## FeAlTiO5 (No. 36)
r²SCAN+U results
atomic volume: 11 Å³ per atom

## Sc3AsTe (No. 11)
r²SCAN+rVV10, from the optical spectrum results
intraband plasma frequency: 1.94 eV

## Y2ScGe2 (No. 127)
optB86b-vdW results
ΔHf: -0.9 eV per atom

## ZnNiO2 (No. 166)
r²SCAN+U results
total magnetic moment per atom: 0.0 Bohr magnetons per atom